Calculated properties

Within DFT (PBE), the (0001) surface of kagome Bi5Ti3Cs (alt. termination) is found to have a surface energy of 0.20 J/m2.
Within r2SCAN+rVV10, the (100) surface of YNi4In intermetallic in F-43m, no. 216 (nonmagnetic calculation) is found to have a surface energy of 2.01 J/m2.
Within DFT (PBE), the (211) surface of Y2Co intermetallic in I4/mcm, no. 140 (nonmagnetic calculation) is found to have a surface energy of 0.74 J/m2.
Within DFT (PBE), the (111) surface of CsCl-type PdSc is found to have a surface energy of 1.34 J/m2.
Within r2SCAN+rVV10, the (100) surface of BeCsPSe4 in I-4, no. 82 is found to have a surface energy of 0.20 J/m2.
The (100) surface of Hf2Y2HO in P-4m2, no. 115 was studied in DFT (PBE), where its surface energy equals 0.95 J/m2.
The (211) surface of palladium uranium sulfide Pd3US4 in Pm-3n, no. 223 was studied in r2SCAN+rVV10, where its surface energy equals 1.03 J/m2.
Within r2SCAN+rVV10, the (001) surface of lanthanum rhodium silicide LaRh2Si2 in I4/mmm, no. 139 is found to have a surface energy of 1.59 J/m2.
The (010) surface of Pt5In12 intermetallic in Cmmm, no. 65 was studied in DFT (PBE), where its surface energy equals 0.39 J/m2.
The (10-1) surface of PbSO3 in P21/m was studied in r2SCAN+rVV10, where its surface energy equals 0.51 J/m2.
The (110) surface of YGa in Pm-3m was studied in r2SCAN meta-GGA, where its surface energy equals 1.00 J/m2.
Within DFT (PBE), the (0001) surface of yttrium gold silicide YAuSi in P6_3mc, no. 186 is found to have a surface energy of 1.36 J/m2.
The (111) surface of Hf2RePd intermetallic in Fm-3m, no. 225 was studied in r2SCAN+rVV10, where its surface energy equals 2.53 J/m2.
Within r2SCAN+rVV10, the (100) surface of HfSeS in I4/m is found to have a surface energy of 0.37 J/m2.
Within r2SCAN+rVV10, the (0001) surface of thallium tin arsenide TlSn2As2 in R-3m, no. 166 is found to have a surface energy of 0.45 J/m2.
The (110) surface of Yb4AuGa3 intermetallic in Im-3m, no. 229 was studied in r2SCAN+rVV10, where its surface energy equals 1.14 J/m2.
Within rev-vdW-DF2, the (01-12) surface of 2H-CdI2 is found to have a surface energy of 0.18 J/m2.
The (210) surface of Li2PdPb intermetallic in F-43m, no. 216 was studied in r2SCAN meta-GGA, where its surface energy equals 0.86 J/m2.
The (111) surface of LuYHg2 intermetallic in Fm-3m, no. 225 was studied in r2SCAN meta-GGA, where its surface energy equals 1.17 J/m2.
Within r2SCAN meta-GGA, the (211) surface of La2Pt2In in P4/mbm is found to have a surface energy of 0.96 J/m2.
The (10-10) surface of nickeline (NiAs) (nonmagnetic calculation) was studied in DFT (PBE), where its surface energy equals 0.77 J/m2.
The (10-12) surface of calcium zinc silicide CaZnSi in P6_3/mmc, no. 194 was studied in r2SCAN meta-GGA, where its surface energy equals 1.05 J/m2.
Within r2SCAN+rVV10, the (0001) surface of Cs2CeB6O12 in R-3 is found to have a surface energy of 0.24 J/m2.
Within r2SCAN meta-GGA, the (111) surface of Y2RuPd intermetallic in Fm-3m, no. 225 is found to have a surface energy of 1.45 J/m2.
The (0001) surface of CsLi2Pt6 intermetallic in P-62m, no. 189 was studied in DFT (PBE), where its surface energy equals 0.31 J/m2.
Within r2SCAN meta-GGA, the (001) surface of Mg3Pt4Hg in P4/mmm is found to have a surface energy of 1.06 J/m2.
The (110) surface of Pt3Ga7 intermetallic in Im-3m, no. 229 was studied in r2SCAN meta-GGA, where its surface energy equals 1.12 J/m2.
The (011) surface of Y2Ir2Cd intermetallic in Immm, no. 71 was studied in r2SCAN meta-GGA, where its surface energy equals 1.42 J/m2.
Within r2SCAN meta-GGA, the (110) surface of magnesium copper antimonide Mg4Cu3Sb4 in P-43m, no. 215 is found to have a surface energy of 0.78 J/m2.
Within r2SCAN meta-GGA, the (111) surface of L21 InPd2Tm is found to have a surface energy of 1.43 J/m2.
The (111) surface of LiLa2Ru intermetallic in Fm-3m, no. 225 was studied in r2SCAN+rVV10 (remark: perhaps lowered by a distortion), where its surface energy equals 0.64 J/m2.
The (112) surface of NdGaSi in I41md was studied in r2SCAN meta-GGA, where its surface energy equals 0.99 J/m2.